First-principles data

GeTe(11-20) [R3m] on CuInO<sub>2</sub>(01-12) [R-3m] | r²SCAN+rVV10 with HSE06 band edges | valence-band offset (GeTe minus CuInO<sub>2</sub>) 1.32 eV | conduction-band offset (GeTe minus CuInO<sub>2</sub>) 0.34 eV
PdCoO<sub>2</sub>(0001) [R-3m]/KLaTe<sub>2</sub>(10-14) [R-3m] interface | r²SCAN+rVV10 (remark: this method failed a lab check: work of separation) | ideal work of separation 2.37 J m-2
Al<sub>0.5625</sub>Ga<sub>0.4375</sub>P/AlAs<sub>0.5</sub>P<sub>0.5</sub> heterostructure, (001) orientation, at the in-plane lattice constant of In<sub>0.0625</sub>Al<sub>0.9375</sub>P | HSE06 + SOC | conduction-band offset (AlAs<sub>0.5</sub>P<sub>0.5</sub> minus Al<sub>0.5625</sub>Ga<sub>0.4375</sub>P) -0.138 eV | valence-band offset (Al<sub>0.5625</sub>Ga<sub>0.4375</sub>P minus AlAs<sub>0.5</sub>P<sub>0.5</sub>) -0.076 eV | calculated band gap of Al<sub>0.5625</sub>Ga<sub>0.4375</sub>P 2.160 eV | calculated band gap of AlAs<sub>0.5</sub>P<sub>0.5</sub> 1.946 eV
AgI(110) [F-43m]/SiGe(110) [F-43m] interface | r²SCAN+rVV10 | ideal work of separation 0.83 J m-2 | minimum interfacial distance 2.47 angstrom | interface dipole potential step ΔV 0.26 eV
Ba<sub>2</sub>ZnN<sub>2</sub>(001) [I4/mmm]/LiF(100) [Fm-3m] interface | r²SCAN+rVV10 | ideal work of separation 0.52 J m-2 | minimum interfacial distance 2.15 angstrom | interface dipole potential step ΔV -0.20 eV
ZnTiO<sub>3</sub>(0001) with a Pt(001) overlayer | r²SCAN+rVV10 | equilibrium interface separation d<sub>eq</sub> 1.92 angstrom
AlAs(110) [F-43m] covered by Co<sub>2</sub>MnSn(110) [Fm-3m] | r²SCAN+rVV10 with HSE06 band edges (remark: this method failed a lab check: a barrier's change between two metals on one substrate) | electron Schottky barrier 0.44 eV | hole Schottky barrier 1.54 eV
CuAlTe<sub>2</sub>(110) [I-42d] on AlSb(110) [F-43m] | r²SCAN+rVV10 with HSE06 band edges (remark: this method missed its lab check) | conduction-band offset (CuAlTe<sub>2</sub> minus AlSb) 0.28 eV
Nb<sub>3</sub>Sn/ZnTe(001) stack | r²SCAN with HSE06 band edges (remark: this method failed its lab check) | electron Schottky barrier 0.94 eV | hole Schottky barrier 1.01 eV
Al<sub>0.5</sub>Sc<sub>0.5</sub>O<sub>1.29</sub>N<sub>0.14</sub> in contact with GaN | dielectric-dependent PBE0 (remark: a learned potential made the glass) | calculated electronic band gap of the insulating layer 5.752 eV
Co<sub>2</sub>AlSi<sub>2</sub>(01-11) [P-3m1]/ScAl<sub>3</sub>N<sub>4</sub>(010) [Cm] [wurtzite (11-20)] interface | r²SCAN+rVV10 | minimum interfacial distance 1.79 angstrom | interface dipole potential step ΔV 1.68 eV
crystalline W3HfN4 on amorphous ZrO2 with 7 O/nm² between them | r²SCAN (remark: a learned potential made the glass) | separated-electrode WF 5.914 eV
P21/m HfSe3(001) on R-3m B6O(01-12) | r²SCAN+rVV10 with HSE06 band edges | valence-band offset (HfSe<sub>3</sub> minus B<sub>6</sub>O) 0.83 eV | conduction-band offset (HfSe<sub>3</sub> minus B<sub>6</sub>O) -1.15 eV
I4/mmm CsAuCl3(112) on Pm-3m LaAlO3(110) | r²SCAN+rVV10 | ideal work of separation 0.51 J m-2 | minimum interfacial distance 2.60 angstrom | interface dipole potential step ΔV -0.60 eV
Pm-3m SrTiO3(110) on Pnma Sb2S3(100) | r²SCAN+rVV10 | ideal work of separation 0.55 J m-2 | minimum interfacial distance 2.86 angstrom | interface dipole potential step ΔV 0.23 eV
GeSe(001) [Pnma]/LaAlO<sub>3</sub>(110) [Pm-3m] interface | r²SCAN+rVV10 | ideal work of separation 0.71 J m-2 | minimum interfacial distance 1.87 angstrom | interface dipole potential step ΔV 0.18 eV
In<sub>2</sub>Si<sub>2</sub>O<sub>7</sub>(010) [C2/m] covered by Cu<sub>2</sub>GeTe<sub>3</sub>(101) [Imm2] | r²SCAN+rVV10 with HSE06 band edges (remark: this method failed a lab check: a barrier's change between two metals on one substrate) | electron Schottky barrier 1.51 eV | hole Schottky barrier 3.27 eV
2D heterostructure PdS<sub>2</sub>/GaSe | r²SCAN+rVV10 | binding energy per unit area 13.72 meV/Å^2 | interface spacing 3.365 angstrom | potential step due to the interface dipole 0.013 eV
Ti<sub>3</sub>Sb/Ge(110) stack | r²SCAN with HSE06 band edges (remark: this method failed its lab check) | electron Schottky barrier 0.58 eV | hole Schottky barrier 0.07 eV
InGaO<sub>3</sub>(11-20) [P6<sub>3</sub>/mmc] on AlGaAs<sub>2</sub>(100) [P-4m2] [zincblende (110)] | r²SCAN+rVV10 with HSE06 band edges | valence-band offset (InGaO<sub>3</sub> minus AlGaAs<sub>2</sub>) -3.18 eV | conduction-band offset (InGaO<sub>3</sub> minus AlGaAs<sub>2</sub>) -1.64 eV
R-3m Bi2Se3(0001) on Fddd RuGa2(001) | r²SCAN+rVV10 | ideal work of separation 0.81 J m-2 | minimum interfacial distance 2.53 angstrom | interface dipole potential step ΔV 0.36 eV
TiAl<sub>3</sub>(112) [I4/mmm]/La<sub>2</sub>Hf<sub>2</sub>O<sub>7</sub>(110) [Fd-3m] interface | r²SCAN+rVV10 | minimum interfacial distance 1.81 angstrom | interface dipole potential step ΔV 1.41 eV
I-42d CdGeAs2(110) on I-42d AgInSe2(110) | r²SCAN+rVV10 | work of separation W<sub>sep</sub> 1.12 J m-2 | minimum distance across the interface 2.44 angstrom | interfacial dipole shift -0.24 eV
anatase-type TiO<sub>2</sub>(001) with a CuAu(101) overlayer | r²SCAN+rVV10 with HSE06 band edges | electron Schottky barrier 0.26 eV